Computed values

- diamond cubic Si [Fd-3m], Zn–vacancy pair, net spin 1 μB at charge -1 and 2 μB at charge -2, in a metastable form at charge -2: r²SCAN (remark: it has rearranged away from the named sites; the spin is unsure; one charge would lose its carrier to a band; from an extrapolated curve; such values missed their lab check) relaxation energy in charge state -1, from the equilibrium geometry of charge state -2 0.02 eV, electron–phonon coupling strength (Huang–Rhys factor) in charge state -1, from the geometry of charge state -2 0.73
- Ce-doped wurtzite ZnO with Ce on 2.08% of cation sites and charge-compensating vacancies on 2.08% of cation sites, stress-free, one quasi-random Zn46CeO48 cell, lowest unconstrained path found for polarization reversal in 48 formula units: r2SCAN+rVV10 average volume per cation in the transition-state structure 23.97 Å3, saddle-point c/a ratio 1.626, calculated band gap E_g (at the transition state) 1.22 eV
- bare Al(111) surface, ordered monolayer of the phosphonic acid C6H7O3P (R-PO(OH)2 → RPO3* + H2, R = phenyl), 3.63 molecules per nm², 1 per cell: rev-vdW-DF2 (remark: this kind of calculation missed its lab check; such changes were mostly too negative; a thicker slab binds a little more weakly) ΔWF upon coating -1.24 eV
- β-Ga2O3, Li incorporated on the Ga sublattice complexed with Ti incorporated on the Ga sublattice, charge -1, on the Ga site with 6 O at 1.94 to 2.07 Å, atom: Ti with 6 O at 1.79 to 2.21 Å, part of the defect: r2SCAN ΔSCF (remark: such values missed their lab check, which had only other elements) Ti 2p core-level binding energy shift relative to substitutional Ti on the Ga site in charge state +1 -1.06 eV, initial-state Ti 2p binding-energy shift with respect to the Ti_Ga defect with charge +1 -1.22 eV, core-hole screening contribution to the Ti 2p binding-energy shift with respect to substitutional Ti_Ga with charge +1 0.16 eV
- Ni atom dissolved interstitially in amorphous SrTiO3, charge +1, Fermi level at mid-gap, mean over cells' lowest sites: HSE06 on r2SCAN geometries (remark: not checked against measurements; a learned potential made the glass) solution energy referenced to the isolated Ni atom -3.47 eV
- Zr atom dissolved interstitially in amorphous Ta50N32O18, relaxed from the largest voids, mean over sites: r²SCAN (remark: a learned potential made the glass) Zr Bader charge at the local minimum 2.06 e, V_Bader(Zr) at the energy minimum 12.5 Å3, Zr magmom, relaxed site 0 Bohr magnetons, shortest interatomic distance from Zr after relaxation 2.10 angstrom
- amorphous Al2O3 with 7.2 F/nm², ligand transfer F* + Si(CH3)3(NMe2) → NMe2* + SiF(CH3)3, which hands NMe2 to a top Al atom (originally bonded to 2 O and 2 F), 1.11 nm² cell: HSE06-D3(BJ)//r2SCAN+rVV10 (remark: not checked against measurements; one patch of a glass that a learned potential made; the surface is metastable, as it has a lower form) ΔE_ads before reaction (negative if bound) -1.26 eV, ΔE_rxn (separated reactants → separated products) -0.15 eV, reaction energy before product desorption, relative to the separated reactants -0.54 eV, desorption energy of the volatile product 0.39 eV
- O2* → 2 O* on CO-precovered Ru(0001) (5.9 CO/nm²), 1.02 nm² cell: optB88-vdW//rev-vdW-DF2 (remark: the same calculation in rev-vdW-DF2 missed its lab check on clean surfaces' barriers; no saddle, as the path falls straight to the products) peak energy of the proposed pathway relative to the adsorbed products at infinite separation 3.62 eV
- (001)-oriented polar orthorhombic Hf0.5Zr0.5O2 (space group Pca2_1) between short-circuited titanium-terminated TiN(111) electrodes, 8 cation planes thick, ordered alloy, rock-salt TiN strained to fit the film, abrupt single-domain model, polarization counted from cubic fluorite, with La in place of all the outermost cations and 1/2 O removed for each outermost cation at its top interface, polarized away from the top interface, planes counted from the interface that the polarization points away from: r2SCAN+rVV10 (remark: not checked against measurements; the film became distorted at an interface) local density of states at the Fermi energy in cation plane 1 0.087 per eV per cation, local density of states at the Fermi energy in cation plane 2 0.0037 per eV per cation, local density of states at the Fermi energy in cation plane 3 0.00032 per eV per cation, local density of states at the Fermi energy in cation plane 4 6.1e-05 per eV per cation, local density of states at the Fermi energy in cation plane 5 0.00047 per eV per cation, local density of states at the Fermi energy in cation plane 6 0.0077 per eV per cation
- amorphous In-Ga oxide (In:Ga = 1:2), O atom (bonded to 1 In and 2 Ga; 2.85 Å from the defect) at an O vacancy (charge +2; the missing O was bonded to 3 Ga; nearest metals Ga at 1.8 Å, Ga at 2.1 Å, Ga at 2.8 Å, In at 3.1 Å and Ga at 3.5 Å): HSE06 on r2SCAN geometries (remark: such values missed their lab check; a learned potential made the glass) ¹⁷O quadrupolar coupling constant C_Q 5.34 MHz
- structurally reorganized variant of NH2- and NH-bearing amorphous Si3N4, one impact of a neutral 5 eV Cl atom, incident along the normal, on a line that passes 1.12 Å from N 4.2 Å below the top and 0.41 Å from Si 5.2 Å below the top, slab at 0 K: r2SCAN molecular dynamics (remark: not checked against measurements; one trajectory, not a mean; a learned potential made the glass) energy along the normal that the reflected Cl lacks to escape 0.43 eV, lateral kinetic energy of the reflected Cl (as it comes clear) 0.2 eV
- ZrSi2 [Cmcm], C49 structure, axes c < a < b, in tension along [001], other stresses relaxed: RPBE (remark: the same calculation in r2SCAN missed its lab check; in r2SCAN an instability sets in before the peak) ideal tensile strength (ITS, first local maximum in true stress) 24.5 GPa
- reaction ScCp3* → ScCp2* + (Cp)* on Al/Sc-terminated Al3Sc(111) precovered with 6.9 CH3 per nm², 2.03 nm² cell: rev-vdW-DF2 (remark: this method missed its lab check on clean surfaces' barriers; the surface itself rearranges; the layer rearranges into a higher form than its reference, and a lower one may exist; any barrier to entering the layer is left out; only an estimate, as no saddle converged) transition-state level on the energy profile, with the gas-phase reactant as zero 0.14 eV
- amorphous InGaZnO_x (In/Ga/Zn molar ratio 3/1/2), In atom (bonded to 5 O; 2.68 Å from the defect) at an O vacancy with one H 4.4 Å away (charge -1; as H on metal; the missing O was bonded to 3 In; the metals nearest to the vacant site are In at 1.5 Å, In at 2.2 Å, Ga at 2.5 Å, In at 2.7 Å and In at 3.5 Å): r²SCAN (remark: not checked against measurements; a learned potential made the glass; it may ionize in a larger cell; metals trap two of the electrons, and in HSE06 such forms are almost never as stable as charge +1; includes a lasting rearrangement of the glass; without the cell's charged background, about 0.2 eV higher per unit of positive charge; with the core hole its sign may differ) initial-state chemical shift of the In 1s binding energy from its mean in the defect-free film -0.23 eV, initial-state In 1s core-level binding energy shift relative to the same atom in the defect-free structure -0.16 eV
- one Co adatom on bare α-quartz SiO2(0001) with a siloxane-closed (Si–O–Si) termination: transition-state theory on rev-vdW-DF2 with r2SCAN+rVV10's prefactor (remark: the same calculation in r2SCAN+rVV10 missed its lab check on barriers; the search for paths was incomplete; the saddle is unconfirmed; only a scale, as the barrier is under 3 kT) adatom hop rate per path along the second-easiest diffusion direction at 100 °C 2.4e+11 s⁻¹, adatom hop rate per path along the second-easiest diffusion direction at 250 °C 5.3e+11 s⁻¹, adatom hop rate per path along the second-easiest diffusion direction at 400 °C 8.1e+11 s⁻¹
- Sn–N bond breaking by OH⁻(aq) in the Sn(OH)3-NHSn(OH)3 cluster model of an oxidized Sn nitride surface, 3 further explicit waters, etchant at 1 mol/L, hydrolysis: LC-ωPBE-D3(BJ)/SMD//B3LYP-D4 (remark: this method missed its lab check; includes the metal's uptake of water; the metal may hold too few waters; forms with a further bridge, which can be much lower, were left out) G(reactant complex) − G(separated reactants) at 25 °C -146.9 kJ mol⁻¹, Gibbs energy of the activated complex for tin–nitrogen bond rupture minus that of the isolated reactants at 25 °C -81.5 kJ mol⁻¹, ΔG_PC relative to isolated reactants (T = 25 °C) -149.1 kJ mol⁻¹
- a shorted capacitor of polar (Pca21) Hf0.5Zr0.5O2 (001) between HfN(110) electrodes, 8 cation planes thick, ordered alloy, rock-salt HfN strained to fit the film, abrupt single-domain model, polarization counted from cubic fluorite, planes counted from the interface that the polarization points away from: r2SCAN+rVV10 (remark: not checked against measurements; the electrode is strained by up to 5.1%) mean QTAIM charge of the cations in cation plane 7 2.61 e, mean QTAIM charge of the cations in cation plane 8 2.26 e
- gas-phase ligand exchange Ru(MeCp)2 + Al(CH3)3 → Ru(MeCp)(CH3) + Al(MeCp)(CH3)2: ωB97M-V//ωB97X-D3(BJ) (remark: not checked against measurements) reaction enthalpy ΔH_r (298 K) 300.5 kJ mol⁻¹, Gibbs free energy of reaction at 100 °C and 1 bar 283.0 kJ mol⁻¹, Gibbs free energy of reaction at 200 °C and 1 bar 278.3 kJ mol⁻¹, Gibbs free energy of reaction at 300 °C and 1 bar 273.5 kJ mol⁻¹, Gibbs free energy of reaction at 400 °C and 1 bar 268.7 kJ mol⁻¹
- Pd2Si [P-62m], V_Pd–C complex, the lowest of the inequivalent Pd sites, C next to 2 Si and 2 Pd: r²SCAN nearest C–Si separation 1.85 angstrom, nearest C–Pd separation 2.14 angstrom, offset of the carbon atom from the closest occupied silicon site (perfect-crystal position) 1.76 angstrom, C displacement from the center of the nearest Pd vacancy 2.1 angstrom
- Ga DB (As_2O back-bonded) near Al2O3/In0.5Ga0.5As(001) with cation termination, 0.5 Å into the In0.5Ga0.5As from interface 1, the upper cation-terminated (001) face of In0.5Ga0.5As against Al2O3, total charge 0, reaction: among the atoms of Ga• + NH3, a step that breaks N-H and forms Ga-H and Al-O: RPBE (remark: one path at one site in one model; not checked against measurements) ΔE_IS vs. DB⁰ + NH3(g) 0.34 eV
- Ge(111), with one H on each top Ge atom, etch step (*Ge)GeH2F + HF(g) + H2O(g) → *GeH + GeH2F2(g) + H2O(g) (HF breaking the last Ge-Ge back bond, with H2O as the proton's relay), 1.25 nm² cell: RPBE//r2SCAN+rVV10 (remark: not checked against measurements) co-adsorption energy of the two reactant molecules (negative if bound) -0.35 eV, ΔE (separated reactants → separated products) -0.25 eV, energy of the adsorbed products relative to the separated reactants -0.10 eV, desorption energy E_des of both gas-phase products -0.15 eV
- amorphous In-Zn oxide (In:Zn = 1:2), Zn atom (bonded to 4 O; to 5 O without the defect; 2.35 Å from the defect) at an O vacancy (charge +2; the missing O was bonded to 4 Zn; nearest metals Zn at 2.0 Å, Zn at 2.4 Å, Zn at 2.8 Å, Zn at 2.8 Å and Zn at 3.1 Å): LAK on r2SCAN geometries (remark: such values missed their lab check; a learned potential made the glass; includes a lasting rearrangement of the glass) electric quadrupole interaction constant C_Q(⁶⁷Zn) 15.3 MHz
- wurtzite ZnO(10-10) hydroxylated to 3.0 terminal and 3.0 bridging OH plus 3.0 adsorbed H2O per nm², C atom (in C2H5Zn; bonded to 2 H, C and Zn) of the adsorbed product of the step O-H* + ZnEt2 → O-ZnEt* + C2H6, coverage 0.75 per nm²: r2SCAN ΔSCF on r2SCAN+rVV10 geometries (remark: not checked against measurements; the product may have lower forms) core-level C 1s binding-energy shift relative to C bonded to 2 H, C and Zn in gaseous ZnEt2 -0.98 eV, initial-state contribution to the C 1s core-level shift relative to C bonded to 2 H, C and Zn in gas-phase ZnEt2 0.18 eV, final-state (screening) part of the C 1s shift (relative to C bonded to 2 H, C and Zn in gaseous ZnEt2) -1.16 eV
- SiH2/Si-terminated Mo3Si(110) with an Cl precoverage of 4.4 nm⁻², 1.35 nm² cell: r2SCAN+rVV10//rev-vdW-DF2 (remark: the same calculation in rev-vdW-DF2 missed its lab check on clean surfaces) formation energy relative to SiH4(g) and H2(g) -1.30 eV, E_ads − E_ads(clean surface), positive if weaker -0.26 eV